{"formula": "NH2- and NH-covered beta-phase Si3N4(0001) (6.0 and 6.0 per nm², respectively)", "case": "N atom (in H5N2Si; bonded to 2 H and N) of the adsorbed product of the step N-SiH2Cl* + N2H4 → N-SiH2(NHNH2)* + HCl (earlier: SiH2Cl2 binds at N-H and loses Cl as HCl), coverage 0.67 per nm²", "xc": "PBEsol ΔSCF on r2SCAN+rVV10 geometries", "remark": "its lab check passed, but had no case like this; the product may have lower forms", "N 1s binding energy (referenced to the vacuum level of the adsorbate-free surface, calibrated to one measured line) [eV]": 404.12, "N 1s binding energy shift relative to the substrate peak [eV]": 3.57}
{"formula": "Si(111):F with a single F on every topmost Si atom", "case": "N atom (bonded to 2 C, and to Si of the surface) of intact adsorbed pyridine, coverage 0.87 per nm²", "xc": "PBEsol ΔSCF on r2SCAN+rVV10 geometries", "remark": "an idealized termination", "N 1s binding energy (referenced to the vacuum level of the adsorbate-free surface, calibrated to one measured line) [eV]": 406.99}
{"formula": "amorphous InGaZnO4 with 6.9 OH per nm²", "case": "N atom (in C8H19N2Ta; bonded to 2 C and Ta) of the adsorbed product of the step O-H* + O-Ta(NtBu)(NEt2)2* → (O)2Ta(NtBu)(NEt2)* + HNEt2 (earlier: Ta(NtBu)(NEt2)3 binds at O-H and loses NEt2 as HNEt2), coverage 0.86 per nm²", "xc": "r2SCAN ΔSCF on r2SCAN+rVV10 geometries", "remark": "its lab check passed, but had no case like this; one small patch, and a learned potential made the glass; the surface is metastable, as it has a lower form; the product may have lower forms", "N 1s binding energy (referenced to the vacuum level of the adsorbate-free surface, calibrated to one measured line) [eV]": 402.07}